DFT results

We ran r²SCAN+rVV10//rev-vdW-DF2 on the net deposition reaction ZrF4 (g) + 4 SiH3N(CH3)2 (g) -> ZrSi2 (s) + 4 CH3NCH2 (g) + 2 SiF2 (g) + 8 H2 (g) (remark: this method missed its lab check, putting depositions too far uphill) and found that its ΔEel for the reaction is 9.01 eV, its reaction Gibbs energy at 200 °C with all gaseous species at partial pressures of 1 bar is 2.64 eV, its reaction Gibbs energy at 300 °C with all gaseous species at partial pressures of 1 bar is 1.52 eV and its reaction Gibbs energy at 400 °C with all gaseous species at partial pressures of 1 bar is 0.39 eV.